First-principles data

compound; space group; case; functional; remark; result
rhombohedral TaGaMg2O6; R3; -; DFT-HSE06; -; total magnetic moment per atom 0.00 Bohr magnetons per atom
tetragonal AlInK2Se4; I-4; -; DFT-r2SCAN; -; total magnetic moment per atom 0.00 Bohr magnetons per atom
tetragonal Bi2ZnSr; I4/mmm; NSP calculation; DFT-r2SCAN; -; heat of formation -0.53 eV per atom
tetragonal Al2Au2Ca; P4/nmm; -; DFT-r2SCAN; -; average volume per atom 20.1 A^3/atom
orthorhombic ZrZnN2; Pna2_1; -; DFT-r2SCAN; -; total magnetic moment per atom 0.00 Bohr magnetons per atom
monoclinic CoK2I3F; Cm; -; r²SCAN+U; -; calculated E_g (direct) 3.12 eV
triclinic VAgF8; P-1; -; r²SCAN+U; -; average volume per atom 13.0 A^3/atom
cubic NpCrBa2O6; Fm-3m; -; DFT-PBEsol; -; "density 7.93 g/cm³; D(E_F) 0.78 per eV per atom"
orthorhombic Cu5SrSb3; Cmcm; -; DFT-r2SCAN; -; heat of formation -0.22 eV per atom
NaMnF4; P21/c; -; r²SCAN+rVV10; the magnetic order is undecided; total magnetic moment per atom 0.67 Bohr magnetons per atom
rhombohedral NbEuCa2O6; R3; -; DFT-r2SCAN; -; bulk modulus K 120 GPa
rhombohedral V2Ni2Sr4O11; R32; -; DFT-r2SCAN; -; average volume per atom 13.2 A^3/atom
rhombohedral BiSrO3; R-3; -; DFT-HSE06; -; heat of formation -1.77 eV per atom
Ca2ZnBi2; Pmmn; -; DFT-r2SCAN; -; heat of formation -0.78 eV per atom
Li4Si; P-3m1; -; DFT-HSE06; -; total magnetic moment per atom 0.00 Bohr magnetons per atom
monoclinic Cu2SiSe3; Cc; -; r²SCAN+rVV10; -; average volume per atom 20.4 A^3/atom